With r²SCAN+rVV10, we obtain for a freestanding HfO2 membrane with (011) faces and 8 cation layers, derived from the polar oIII polymorph (Pca2_1) (P ∥ c, 3 H2O(ads) per face, 37 Å² cell) (remark: not checked against measurements) an effective coordination number in cation layer 1 (counted from the polarization's positive face) of 6.6, an effective coordination number in cation layer 2 (counted from the polarization's positive face) of 6.8, an effective coordination number in cation layer 3 (counted from the polarization's positive face) of 6.6, an effective coordination number in cation layer 4 (counted from the polarization's positive face) of 6.5, an effective coordination number in cation layer 5 (counted from the polarization's positive face) of 6.5 and an effective coordination number in cation layer 6 (counted from the polarization's positive face) of 6.6.
With r²SCAN+rVV10, we obtain for a vacuum-separated ZrO2 (201) slab containing 8 cation planes and constructed from the antipolar orthorhombic structure (space group Pbca) (Miller indices referred to a 10.1 × 5.3 × 5.1 Å cell, 3 H2O adsorbed per 75 Å² surface cell on each side) (remark: not checked against measurements) an effective coordination number in cation layer 1 (counted from the surface, mean of both faces) of 5.9, an effective coordination number in cation layer 2 (counted from the surface, mean of both faces) of 6.8, an effective coordination number in cation layer 3 (counted from the surface, mean of both faces) of 6.8 and an effective coordination number in cation layer 4 (counted from the surface, mean of both faces) of 6.8.
Calculations on a freestanding Hf0.5Zr0.5O2 membrane with (011) faces and 8 cation layers, derived from the polar oIII polymorph (Pca2_1) (polar axis c, Hf and Zr in alternate planes, with 1 × (O replaced by N on the positive face and H⁺ added on the negative face) per 37 Å² cell) with r²SCAN+rVV10 (remark: not checked against measurements) yield an effective coordination number in cation layer 1 (counted from the polarization's positive face) of 5.3, an effective coordination number in cation layer 2 (counted from the polarization's positive face) of 6.6, an effective coordination number in cation layer 3 (counted from the polarization's positive face) of 6.8, an effective coordination number in cation layer 4 (counted from the polarization's positive face) of 6.7, an effective coordination number in cation layer 5 (counted from the polarization's positive face) of 6.7 and an effective coordination number in cation layer 6 (counted from the polarization's positive face) of 6.7.